Simulation summary

| compound | space group | case | theory | remark | top of the highest hop in which the guest moves (above the lowest guest-vacancy pair) [eV] |
|---|---|---|---|---|---|
| Au | Fm-3m | vacancy-mediated migration of titanium, on Au's site, paired with a vacancy of Au | RPBE on r2SCAN geometries | not checked against measurements; sensitive to the numerical settings | 1.09 |